{"formula": "thermal-mode ALD of NbSi2, step 1 NbBr5, step 2 SiH2Cl2, on the Si-terminated NbSi2(10-12) growth surface", "case": "doses: 10 Pa for 2 s then 100 Pa for 10 s, with 5 s purges", "xc": "a mean-field microkinetic model on optB88-vdW//rev-vdW-DF2 (worse than guessing on published processes)", "remark": "this model missed its lab check; some by-products' volatility is assumed; saturation is unsure, as dense layers rebuild the surface; no growth of NbSi2, with solid Nb3Cl8 favoured; that may be false, as this functional puts deposition too far uphill; not yet steady; the outcome rests on a by-product's vapour pressure, which is very unsure", "net Nb atom uptake per ALD cycle at 100 °C [atoms/nm²]": 0.00, "net Si atom uptake per ALD cycle at 100 °C [atoms/nm²]": 0.00}